Simulation summary

ZrNb2Si6 (zirconium niobium silicide) (C222) by PBE -> magnetic moment 0.0 μ_B/atom
AgCaScTe3 (silver calcium scandium telluride) (Cmcm) by r2SCAN+rVV10 -> magnetic moment 0.0 μ_B/atom
Ni3V2O8 (nickel vanadium oxide) (R-3m) by r2SCAN+rVV10 -> magnetic moment 0.2 μ_B/atom
intermetallic FePd6Bi (Fm-3m) by r2SCAN -> magnetic moment 0.0 μ_B/atom
Ag2KPSe4 (I-42m) by r2SCAN+rVV10 -> magnetic moment 0.0 μ_B/atom
AlBSe3 (Cc) by r2SCAN+rVV10 -> magnetic moment 0.0 μ_B/atom
CaMgAlF7 (calcium magnesium aluminum fluoride) (Imma) by r2SCAN -> magnetic moment 0.0 μ_B/atom
intermetallic Th2Ni2In (Cmmm) by r2SCAN -> magnetic moment 0.0 μ_B/atom